In experiments on V2O5 (Pmmn), the formation enthalpy is -373 kcal/mol (298 K). β-vanadia (space group P2₁/m, monoclinic) was studied in rVV10, where its formation energy equals -2.4 eV per atom. Within vdW-DF3-opt2, WTiZr (space group Imma, orthorhombic) (remark: doubtful: it includes the strain energy of another functional's geometry) is found to have a formation energy of 0.0 eV per atom.